## trigonal HfO8W2 (P-3m1), sheet, 3-layer-thick film
r2SCAN+D3(BJ) results
cleaving energy: 0.6 J/m^2

## cubic CHf2Ru6 (Fm-3m)
vdW-DF-cx results
remark: doubtful: it includes the strain energy of another functional's geometry
ΔHf: -0.3 eV/atom

## trigonal Br6CdCsY (P312), (11-20) facet, t_film = 3.6 Å
r2SCAN+SOC results
remark: doubtful: it includes the strain energy of another functional's geometry
γ_surf: 0.2 J/m^2

## tetragonal MgMnPd14 (P4/mmm)
r²SCAN results
cell parameter a: 5.518 Å
cell parameter along the c axis: 7.856 Å

## tetragonal Ni2RhZn3 (P4/mmm)
GGA-PBEsol results
K0: 181 GPa

## Sc2ZnAl2 (P4/mbm), (100) surface, 6.5 Å film
HSE results
vacuum work function: 3.5 eV

## orthorhombic La3Sn2Zn2 (Immm), (100) facet, t_film = 8.9 Å
r²SCAN results
calculated bandgap: 0.0 eV

## orthorhombic HfNZr2 (Immm), (010) facet, t_film = 10.9 Å
HSE results
remark: doubtful: it includes the strain energy of another functional's geometry
γ_surf: 1.8 J/m^2